Calculated properties

Formula	System	Method	Remark	Result
a-InGaZnO (In:Ga:Zn = 3:1:1)	In atom (with a share of the trapped electrons; neighbours O at 2.13, 2.14, 2.34 and 2.39 Å; nearest metal Ga at 2.68 Å; 1.66 Å from the defect) at an O vacancy (charge 0; the missing O was bonded to 1 In and 2 Ga; nearest metals Ga at 1.6 Å, In at 1.7 Å, Ga at 2.4 Å, Zn at 2.6 Å and In at 3.4 Å)	LAK on r2SCAN geometries	such values missed their lab check, which had only other elements; a learned potential made the glass; the sign means little, as η is near 1	quadrupole coupling C_Q of ¹¹⁵In 292 MHz; field-gradient asymmetry η 1
amorphous In2O3	In atom (neighbours O at 2.02, 2.08, 2.12, 2.20 and 2.24 Å; nearest metal In at 3.22 Å; 2.21 Å from the defect) at an O vacancy (charge +2; the missing O was bonded to 3 In; nearest metals In at 2.2 Å, In at 2.4 Å, In at 2.6 Å, In at 3.2 Å and In at 3.6 Å)	DFT-r2SCAN	such values missed their lab check, which had only other elements; a learned potential made the glass	quadrupole coupling C_Q of ¹¹⁵In -262 MHz; field-gradient asymmetry η 0.60
amorphous InGaZnO4 (cooled at 270 K/ps)	In atom (with a share of the trapped electrons; neighbours O at 2.09, 2.27, 2.28 and 2.39 Å; nearest metal Zn at 2.77 Å; 1.59 Å from the defect) at an O vacancy (charge 0; the missing O was bonded to 1 In, 1 Ga and 2 Zn; nearest metals In at 1.6 Å, Zn at 1.8 Å, Ga at 2.3 Å, Zn at 2.8 Å and Ga at 3.4 Å)	HSE06 on r2SCAN geometries	such values missed their lab check, which had only other elements; a learned potential made the glass	quadrupole coupling C_Q of ¹¹⁵In -262 MHz; field-gradient asymmetry η 0.74
amorphous In-Ga-Zn oxide (In:Ga:Zn = 2:1:1)	In atom (bonded to 5 O; to 6 O without the defect; 2.64 Å from the defect) at an O vacancy holding two H (charge +2; as one H on metal and a hydroxyl; the missing O was bonded to 2 In and 2 Zn; nearest metals Zn at 1.9 Å, In at 2.2 Å, In at 2.2 Å, Zn at 2.6 Å and Zn at 3.5 Å)	LAK on r2SCAN geometries	such values missed their lab check, which had only other elements; a learned potential made the glass	quadrupole coupling C_Q of ¹¹⁵In 284 MHz
amorphous InGaO_x (In/Ga = 1/2)	In atom (bonded to 5 O at 2.07 to 2.18 Å), undefected host, quenched structure no. 1	DFT-r2SCAN	such values missed their lab check, which had only other elements; a learned potential made the glass	quadrupole coupling C_Q of ¹¹⁵In -244 MHz; field-gradient asymmetry η 0.79
amorphous InZnO_x (In/Zn = 1/1)	In atom (bonded to 6 O; 3.67 Å from the defect) at interstitial H (charge -1; as H on metal; nearest metals Zn at 1.7 Å, In at 1.8 Å, Zn at 2.5 Å, In at 2.8 Å and Zn at 3.3 Å)	HSE06 on r2SCAN geometries	such values missed their lab check, which had only other elements; a learned potential made the glass; usually not the lowest form at this charge	quadrupole coupling C_Q of ¹¹⁵In -256 MHz
amorphous InZnO_x (In/Zn = 2/1)	In atom (bonded to 5 O; 3.59 Å from the defect) at interstitial H (charge -1; as H on metal; nearest metals In at 1.9 Å, In at 2.1 Å, In at 3.6 Å, In at 3.7 Å and In at 3.8 Å)	HSE06 on r2SCAN geometries	such values missed their lab check, which had only other elements; a learned potential made the glass; usually not the lowest form at this charge	quadrupole coupling C_Q of ¹¹⁵In 269 MHz
a-InGaZnO (In:Ga:Zn = 4:1:1)	In atom (bonded to 5 O; 2.65 Å from the defect) at interstitial H (charge +1; as a hydroxyl; nearest metals Zn at 2.5 Å, In at 2.6 Å, Ga at 2.6 Å, In at 2.7 Å and In at 3.0 Å)	DFT-r2SCAN	such values missed their lab check, which had only other elements; a learned potential made the glass	quadrupole coupling C_Q of ¹¹⁵In -362 MHz; field-gradient asymmetry η 0.41